With DD-r2SCAN, we obtain for the Mg(Ga) defect in beta-gallium(III) oxide [C2/m, #12] (gallium site having 6 oxygen neighbours, mean distance 2.00 Å, excess of spin-up over spin-down worth 1 μB at charge 0 and 0 μB at charge -1) (remark: the carrier changes its orbital on the way; the host also self-traps holes; this level is far from its measurements; from an extrapolated curve; such barriers missed their lab check, and real ones can be far lower) an Eb,p (classical, CC diagram, q = -1 before capture) of 0.02 eV.